First-principles data

HSE run on Co3 Ti2 Y1(110) surface in P4/mmm, thickness t = 8.4 Å finished: calculated bandgap energy = 0.00 eV
HSE run on ZrTi3Co2Ni2Ge4 in Pm finished: calculated bandgap energy = 0.00 eV
HSE12 run on Ga4 In2 Se1 Te5, As_Te (site 3 of 5) in a sheet, 1 of 15 replaced finished: calculated width of the largest electronic gap close to EF = 1.680 eV, max. atomic spin moment ms = 0.181 μB
HSE run on Ga1 Pd2 Sc1(112̄0) surface in P6₃/mmc, thickness t = 10.6 Å finished: calculated bandgap energy = 0.00 eV
GGA-PBEsol run on Mo6 Nb1 Ti1 in Amm2, neutral v_Mo (site 1 of 4), relative to the pure elements, supercell of 32 atoms finished: defect formation enthalpy ΔHf = 4.36 eV
r²SCAN run on Mg1 O4 V2 in I4₁/amd, Cd_V, 1 of 8 replaced (remark: doubtful: the smearing may have much effect on the result) finished: total magnetic moment per cell = 1.149 μB
GGA-PBEsol run on La1 Zr8 in I4/mmm finished: B0 = 82 GPa
r²SCAN run on Ac1 O3 Sc1 in Imma finished: unit-cell parameter a = 5.786 angstrom, unit cell dimension b = 8.199 angstrom, c lattice constant = 5.847 angstrom